Calculated properties

## w-aluminium nitride, interstitial N paired with a Si atom occupying an Al lattice site, charge -1, spin 1/2, about C1 symmetry, nucleus: Al with 4 N at 1.86 to 1.90 Å, 4.98 Å from the atom with the most spin
HSE results
remark: this charge is never the stable one; the isotropic part lacks core polarization
isotropic ²⁷Al hyperfine coupling a: 25.4 MHz
axial ²⁷Al hyperfine coupling b (A∥ = a + 2b): 1.05 MHz

## α-Al2O3 in R-3c, interstitial Ru, charge +1, spin 1/2, about Ci symmetry, nucleus: Al with 6 O at 1.84 to 1.97 Å, 3.67 Å from the atom with the most spin, mean of 2 alike
HSE results
remark: the isotropic part lacks core polarization
isotropic ²⁷Al hyperfine coupling a: 1.57 MHz
axial ²⁷Al hyperfine coupling b (A∥ = a + 2b): 0.39 MHz